DFT results

formula	space group	system	theory	remark	result
the reaction Al(N(CH3)2)3* → Al(N(CH3)2)2* + N(CH3)2* on Al/Sc-terminated Al3Sc(111) precovered with 10.3 Sc per nm²	-	2.03 nm² cell	harmonic transition-state theory on r2SCAN+rVV10//rev-vdW-DF2	the same calculation in rev-vdW-DF2 missed its lab check on clean surfaces' barriers; the surface itself rearranges; may include the slab's own magnetism; may be too fast, as any rise to the separated fragments isn't counted	log10 of the forward rate constant in s⁻¹ (200 °C) 9.9; log10 of the forward rate constant in s⁻¹ (300 °C) 10.4; log10 of the forward rate constant in s⁻¹ (400 °C) 10.8; log10 of the reaction probability per collision from the gas (300 °C) 0.0
α-Al2O3(1-102) (hydroxylated, terminal OH 4.1/nm², bridging OH 4.1/nm²)	-	ordered monolayer of the aminosilane C12H29NSi (O-H* + R-SiMe2(NMe2) → O-SiMe2R* + HNMe2, R = octyl), 2.74 × 10¹⁴ molecules/cm², 2 per cell	rev-vdW-DF2	this kind of calculation missed its lab check; such tilts were far too large	mean tilt of the tails from the surface normal 46 degrees
β-Si3N4(0001) surface terminated with 6.0 NH2 and 6.0 NH per nm²	-	band of the bend of NH bonded to two Si (the 3rd highest in wavenumber of 3 such; one mode per cell) at the reacting site after the step N-H* + Si(nPr)Cl3 → N-Si(nPr)Cl2* + HCl, cell area 1.5 nm²	rev-vdW-DF2	such values missed their lab check in r2SCAN+rVV10; the product may have lower forms	harmonic wavenumber 937 cm-1
elementary step MoF5* → MoF4* + F* on the Si termination of Mo3Si(110) at 7.4 nm⁻² Cl precoverage	-	surface cell area 1.35 nm²	r2SCAN+rVV10//rev-vdW-DF2	the same calculation in rev-vdW-DF2 missed its lab check on clean surfaces' barriers; the layer rearranges into a higher form than its reference, and a lower one may exist; it may split as it lands; the saddle has no imaginary mode on a rigid slab	activation barrier from the adsorbed reactant 0.65 eV
the reaction H2* → 2 H* on Ru(10-15) precovered with 2.4 PhEt per nm²	-	1.69 nm² cell, PhEt: ethylbenzene	optB88-vdW//rev-vdW-DF2	the same calculation in rev-vdW-DF2 missed its lab check on clean surfaces' barriers; getting through the layer probably has a higher barrier; no saddle, as the path falls straight to the products	energy of the proposed path's top above the separately adsorbed products 1.24 eV; energy of the proposed path's top relative to the gas-phase reactant 0.08 eV
HfZrO4	Pc	Ti on Hf's site next to Y on Zr's site, polar orthorhombic phase, Hf and Zr in alternate (001) planes, charge 0, spin 1/2, about C1 symmetry, nucleus: O with 2 Hf at 2.07 to 2.12 Å, 1 Zr at 2.21 Å and 1 Y at 3.02 Å, 2.78 Å from the atom with the most spin	HSE06	a lower, rearranged state exists	net p spin on the atom (in its PAW sphere) 0.023 electrons
single Ni atom adsorbed on clean RuO2(110)	-	no reaction with the surface	RPBE	the same calculation in r2SCAN+rVV10 missed its lab check; the slab's magnetism may be an artefact	binding energy against the free atom (positive if bound) 2.63 eV
zinc-blende ZnS	F-43m, no. 216	Rh replacing Zn (Rh_Zn), Δμ_i = 0 for all elements, relative to the elemental phases	r2SCAN with HSE06 band edges	not checked against measurements	formation energy with Fermi level in mid gap 2.54 eV; most stable charge with Fermi level in mid gap 0.00 e
Si adsorbed on a freestanding phosphorene monolayer	-	-	r2SCAN+rVV10	not checked against measurements	formation energy when neutral (from diamond-structure Si) 1.92 eV
amorphous ternary oxide containing indium and gallium in a mole ratio of 2 to 1	-	O atom (neighbours Ga at 1.88 Å (which has 4 O), In at 2.09 Å (5 O), In at 2.13 Å (5 O); 2.59 Å from the defect) at an O vacancy (charge +2; the missing O was bonded to 4 In; nearest metals In at 2.1 Å, In at 2.2 Å, In at 2.4 Å, In at 2.7 Å and In at 3.2 Å), 1 eV broadening applied, energy calibrant: measured ZnO peak	r2SCAN with a full core hole	such values missed their lab check; a learned potential made the glass	onset of the O K-edge absorption (where the cross-section reaches 0.25 Mb) 531.25 eV; centroid of the O K-edge absorption (over 528 to 548 eV) 538.41 eV; peak energy of the O K-edge absorption (1st of 5 peaks) 533.7 eV; peak energy of the O K-edge absorption (2nd of 5 peaks) 535.7 eV; peak energy of the O K-edge absorption (3rd of 5 peaks) 537.3 eV; peak energy of the O K-edge absorption (4th of 5 peaks) 539.9 eV
insertion reaction HfF4 + SiF2 → Hf(SiF3)F3 in the gas phase	-	-	transition-state theory with Eckart tunneling on PW6B95-D3(BJ)//ωB97X-D3(BJ)	the same calculation in ωB97M-V missed its lab check on rates; a lower saddle may exist; part of the path wasn't followed, so the barrier may be higher; a far lower saddle may exist; overstated, as the saddle lies below the reactants; may be far slower at low pressure; another path may be far faster	log10 of the rate constant in cm³ molecule⁻¹ s⁻¹ (100 °C, high-pressure limit) -12.7; log10 of the rate constant in cm³ molecule⁻¹ s⁻¹ (200 °C, high-pressure limit) -12.9; log10 of the rate constant in cm³ molecule⁻¹ s⁻¹ (300 °C, high-pressure limit) -13.0; log10 of the rate constant in cm³ molecule⁻¹ s⁻¹ (400 °C, high-pressure limit) -13.0
Zn solute atom at the Σ3 (111) symmetric tilt grain boundary about [1-10] in fcc Ir	-	solute on a boundary-plane Ir site, areal density one per 0.77 nm²	r²SCAN	this method missed its lab check	segregation energy from a substitutional site in bulk Ir (negative if bound) -0.20 eV